{"formula": "bare monoclinic HfO2(-111)", "case": "S atom (in F3S; bonded to 3 F, and to O of the surface) of reacted SF4 (split into F3S (on Hf and O) and F (on Hf)), coverage 0.76 per nm²", "xc": "r²SCAN+rVV10", "remark": "other products may be lower", "distance from S to its nearest bonded F neighbour [Å]": 1.56, "longest S–F bond length [Å]": 1.86, "interatomic distance of the S-O bond (adsorbate to substrate) [Å]": 1.53, "height along the surface normal, measured from the adsorbate-free slab's topmost heavy atom [Å]": 1.2}